Simulation summary

## intermetallic Cu2AuBi (space group F-43m)
DFT-r2SCAN results
formation energy: 0.3 eV per atom